First-principles data

monoclinic hafnium oxide (P2$_{1}$/c, No. 14), Sr$_\text{Hf}$ center, μ$_{tot}$(q = 0) = 0 μB, μ$_{tot}$(q = -1) = 1 μB, q = 0 in a metastable atomic configuration by DD-r²SCAN (remark: one charge is never the lowest (negative U); from an extrapolated curve; such values missed their lab check) => relaxation energy in charge state 0, from the equilibrium geometry of charge state -1 2.43 eV, Huang–Rhys factor S for relaxation in charge state 0 from the geometry of charge state -1 53
amorphous Ga-Zn oxide (Ga:Zn = 1:1), Zn atom (neighbours O at 1.98, 2.04 and 2.09 Å; H at 1.68 Å; nearest metal Zn at 2.98 Å; 1.6 Å from the defect) at an O vacancy holding one H (charge +1; as H on metal; the missing O was bonded to 2 Ga and 2 Zn; nearest metals Zn at 1.6 Å, Zn at 1.9 Å, Ga at 3.1 Å, Zn at 3.1 Å and Ga at 3.2 Å) by r²SCAN (remark: not checked against measurements; a learned potential made the glass; includes a lasting rearrangement of the glass; without the cell's charged background, about 0.2 eV higher per unit of positive charge; with the core hole its sign may differ) => Zn 1s BE shift (initial state only) vs. mean Zn BE of the defect-free film 0.48 eV, Zn 1s BE shift (initial state only, same atom, defective minus pristine) 0.19 eV
untwisted (0°) bilayer of HfS$_{2}$ atop GaS with the bottom-to-top stacking sequence AbbA CaB, stacking listed bottom to top, anions in uppercase, layers strained to a common in-plane lattice constant by LDA (remark: not checked against measurements) => energy difference from the AbbA BcA-stacked bilayer 18.63 meV per unit cell, vdW gap d$_{vdW}$ (atomic plane to atomic plane) 2.993 Å, Δφ (electrostatic potential in vacuum, above minus below) 36.3 mV, rigid-layer shear mode frequency 12.0 cm⁻¹, interlayer breathing mode of rigid layers 30.0 cm⁻¹
OH-terminated amorphous SiO$_{2}$ (4.1 OH nm⁻²), tetrakis(ethylmethylamido)hafnium adsorbed, 1.45 nm² surface unit cell, gas-phase pressure of 10 Pa by transition-state theory on ωB97M-V//r²SCAN+rVV10 (remark: not checked against measurements; one patch of a glass that a learned potential made; the slab has a lower form) => log10(equilibrium coverage) of the molecularly adsorbed species at 250 °C, as a fraction of sites and with reactions neglected -5.4